[r2SCAN+rVV10] SiMe3(NHSiMe3) adsorbed on Ge(100)-(2×1), with one OH and one H on each dimer, and every OH on the same side of the row, non-dissociative adsorption, θ = 0.78 nm⁻²: shortest H···N hydrogen-bond distance (surface O-H donor) = 1.86 angstrom, largest change in silicon-nitrogen bond length on adsorption = 0.021 angstrom, largest change in nitrogen-hydrogen bond length on adsorption = 0.012 angstrom
[r2SCAN+rVV10] Zr(NEtMe)4 adsorbed on Si0.5Ge0.5(100), with OH on each dimer's Si and H on its Ge, on alternate sides of the row, coverage 0.41 per nm², intact (remark: one random arrangement of the alloy; at best metastable, as a reacted form is lower in r2SCAN+rVV10): shortest H···N hydrogen-bond distance (surface O-H donor) = 1.84 angstrom, largest change in zirconium-nitrogen bond length on adsorption = 0.049 angstrom, largest change in carbon-nitrogen bond length on adsorption = 0.021 angstrom